Simulation summary

crystal; symmetry; case; functional; remark; result
titanium hafnium tin sulfide (Ti₂HfSnS₈); P1̄, no. 2; -; BEEF-vdW; doubtful: it includes the strain energy of another functional's geometry; ΔE_mix vs. C2/m TiSnS₄ and C2/m TiHfS₄ 14.98 meV per atom
indium gallium aluminum nitride (In₂Ga₂AlN₅); C2, no. 5; (1 0 0) face, film thickness 14.8 Å; DFT (r2SCAN); -; electron affinity χ 5.3 eV